Computed values

clean GaAs(110), reaction Sb(CH3)3(g) → Sb(CH3)2* + CH3* (dissociative adsorption; Sb(CH3)2 goes to the As atom and CH3 to the Ga atom) at two top atoms that face each other across a trough (bare Ga and bare As), 1.35 nm² cell | r2SCAN+rVV10 (remark: not checked against measurements) | adsorption energy of the reactant before it reacts (negative values mean binding): -1.14 eV | ΔE_rxn from the separated reactants to the product: -0.74 eV
OH-terminated amorphous Al2O3 (7.2 OH nm⁻²), C atom (bonded to 2 H, O and C; one of 4 alike) of intact adsorbed Si(OEt)4, adsorbed at a surface density of 0.45 × 10¹⁴ per cm² | HSE06 ΔSCF on r2SCAN+rVV10 geometries (remark: its lab check passed, but had no case like this; one small patch, and a learned potential made the glass; the surface is metastable, as it has a lower form) | C 1s binding energy (referenced to the vacuum level of the adsorbate-free surface, calibrated to one measured line): 292.16 eV
cubic SiC (F-43m), Li_i at the core of the undissociated screw dislocation, Burgers vector 1/2⟨110⟩, line along ⟨110⟩, core structure: glide set, reconstructed with a double period, one defect per 12.3 Å of line | dielectric-dependent r2SCAN hybrid on r2SCAN geometries (remark: the same calculation in r2SCAN missed its lab check in Si) | binding energy to the dislocation in charge state +1 (positive = attractive): 0.73 eV
short-circuited Ru(0001)/wurtzite AlN(0001)/Ru(0001) capacitor, 8 cation planes thick, hcp Ru strained to fit the film, abrupt single-domain model, with 1/3 N added for each outermost cation at its top interface, polarized toward the top interface | r2SCAN+rVV10 (remark: not checked against measurements) | out-of-plane electric field E_film (negative if opposed to the polarization P): -0.7 MV/cm
atomic O adsorbed on Ru/Si-terminated CsCl-type RuSi(110) precovered with 14.4 Si per nm², periodic surface cell of 0.97 square nanometres | RPBE//rev-vdW-DF2 (remark: the same calculation in rev-vdW-DF2 missed its lab check on clean surfaces) | E_form using H2O gas and H2 gas as references: -1.04 eV | change in adsorbate binding energy from the clean surface (positive = weakened, negative = strengthened): -1.30 eV
orthorhombic ZrSi2 (Cmcm), Ir diffusing by the vacancy mechanism, replacing Si, paired with a vacancy on the Si sublattice, axis lengths c < a < b, element-rich limits from the pure elements or spontaneous vacancy formation, ignoring other compounds | PBEsol on r2SCAN geometries (remark: the same calculation in r2SCAN missed its lab check; diffusion in real samples may be far faster) | activation energy for diffusion including vacancy formation in the zirconium-rich limit: 1.88 eV | activation energy for diffusion including vacancy formation in the silicon-rich limit: 3.02 eV
short-circuited Pt(111)/Hf0.5Zr0.5O2(111)/Pt(111) capacitor with the film in the ferroelectric Pca2_1 phase, 6 cation planes thick, ordered alloy, fcc Pt strained to fit the film, abrupt single-domain model, polarization counted from cubic fluorite, with 1/2 O added for each outermost cation at its top interface, polarized away from the top interface | PBEsol on r2SCAN+rVV10 geometries (remark: not checked against measurements; an electrode reconstructed; an electrode reconstructed in the reference capacitor; includes any change in the interface's reconstruction) | uncorrected ΔEox (stoichiometric → oxidised interface, vs. O2 at 0 K): -0.74 eV per O added
In2O3 in the amorphous state, O atom (bonded to 4 In; 2.99 Å from the defect) at an O vacancy (charge 0; the missing O was bonded to 4 In; nearest metals In at 2.0 Å, In at 2.1 Å, In at 2.3 Å, In at 2.8 Å and In at 3.4 Å) | HSE06 on r2SCAN geometries (remark: such values missed their lab check; a learned potential made the glass; the structure isn't a minimum in HSE06; it may ionize in a larger cell) | ¹⁷O quadrupole coupling C_Q (eQV_zz/h): -2.57 MHz